Calculated properties

* Hf3Ti7Ga3Sb3 (P-62m): DFT (PBEsol) density of states within about 0.4 eV of the Fermi energy 0.756 states/eV per atom
* Y5AgCu2 (I4/mcm): DFT (r2SCAN) density of states within about 0.4 eV of the Fermi energy 1.105 states/eV per atom
* Hf3Ti2In3 (P63/mcm), Mg substituting for In, 16.7% Mg: DFT (r2SCAN) density of states within about 0.4 eV of the Fermi energy 1.095 states/eV per atom
* Sc₄Ga₂CN (P3̄m1, no. 164), neutral V_Sc (next to 3 C), cell size N_atoms = 32: hybrid DFT (HSE06) density of states within about 0.4 eV of the Fermi energy 0.405 states/eV per atom